First-principles data

Calculations on Lu-doped wurtzite AlN with Lu on 33.3% of cation sites ((0001) film, equibiaxial strain +2%, one SQS realization (Al₃₂Lu₁₆N₄₈), lowest unconstrained path found for polarization switching in 48 f.u.) with LDA (remark: not checked against measurements) yield a switching barrier of 49.3 meV per formula unit.